hexagonal CaCuSb (No. 194), (112̄0) facet, 8.8 Å film
functional: DFT-HSE06
theoretical smallest direct gap: 1.490 eV

tetragonal BeCd₂SeTe₂ (No. 119), (100) facet, 8.5 Å film
functional: DFT-HSE06
theoretical smallest direct gap: 2.164 eV

In2B2As3Sb (Cm), (010) surface, 9.3 Å film
functional: EV93
theoretical smallest direct gap: 0.528 eV

Be2HgZnS4 (Cm), (010) surface, 9.2 Å film
functional: DFT-HSE06
theoretical smallest direct gap: 3.163 eV

monoclinic AlGa₄P₃Sb₂ (No. 8)
functional: HSEsol+SOC
theoretical smallest direct gap: 1.262 eV
hole mass (harmonic mean over directions): 0.182 m_e

tetragonal RbSbSr (No. 129), (100) facet, 14.0 Å film
functional: TASK
theoretical smallest direct gap: 2.570 eV

Rb2HOCl (P21/m), (010) surface, 4.4 Å film
functional: HSE12s
theoretical smallest direct gap: 4.744 eV

monoclinic GeLi₂PbS₃Se (No. 8), (010) facet, 13.8 Å film
functional: DFT-PBEsol
theoretical smallest direct gap: 2.065 eV

monoclinic PbS₂Sn (No. 12), (010) facet, 8.2 Å film
functional: DFT-HSE06
theoretical smallest direct gap: 1.999 eV

trigonal Al₂Mg₂Se₃Te₂ (No. 164)
functional: HISS
theoretical smallest direct gap: 3.383 eV
hole mass (harmonic mean over directions): 0.663 m_e

tetragonal ZnTa₂O₆ (zinc tantalate) (No. 136), (001) facet, 18.3 Å film
functional: OFR2
theoretical smallest direct gap: 2.533 eV
experimental value: bulk ZnTa2O6 (Pbcn): band gap 4.36 eV

orthorhombic Al₂As₃Ga (No. 31), (010) facet, 12.1 Å film
functional: DFT-HSE06
theoretical smallest direct gap: 2.117 eV